Calculated properties

According to TASK, an As dangling bond backed by one each of As, Ga and In, with a SH group added, near the interface of Al2O3 on As-terminated In0.5Ga0.5As(001) (1.3 Å deep in In0.5Ga0.5As, measured from interface 2, its As-terminated (001) bottom face adjoining Al2O3) (remark: one site in one model; a lower structure may be missing; the passivant also bonds to other atoms; the passivant doesn't stay bonded at the defect; the defect moves or rebonds away from this site; a nearby site is lower; a lower state of another sort isn't counted; its depth differs with its charge; the same calculation in HSE06 missed its lab check) has a 0/-2 CTL relative to the In0.5Ga0.5As VBM of 0.51 eV.

According to r2SCAN, a missing indium atom near the interface of In0.5Ga0.5As coherently grown on InP(001) (in In0.5Ga0.5As, 8.1 Å from interface 1, bonded to 4 As atoms) (remark: one site in one model; a metastable level in HSE06; the same calculation in HSE06 missed its lab check) has a -1/-2 CTL relative to the In0.5Ga0.5As VBM of 0.19 eV.